With LC-ωPBE-D3(BJ)/SMD//B3LYP-D4, we obtain for hydrolysis of Si(OSiH3)2F–OSiH3 (a cluster mimicking SiO2) at the Si–O bond promoted by NH3(aq) (3 additional explicit water molecules, 1 M etchant, associative mechanism) (remark: this method missed its lab check) a Gibbs free energy of the reactant complex relative to the separated reactants at 25 °C of 29.9 kJ mol⁻¹, a relative Gibbs energy of TS1 (Si-O bond forming and H transfer, 25 °C, separated reactants taken as zero) of 59.7 kJ mol⁻¹, a free energy of intermediate 1 (adduct) at 25 °C with respect to the separated reactants of 8.4 kJ mol⁻¹, a G(INT2, adduct) − G(separated reactants) at 25 °C of 55.1 kJ mol⁻¹, a Gibbs free energy change for forming the third intermediate (adduct) from the isolated reactants at 25 °C of 54.0 kJ mol⁻¹ and a ΔG of the product complex vs. separated reactants (25 °C) of 10.4 kJ mol⁻¹.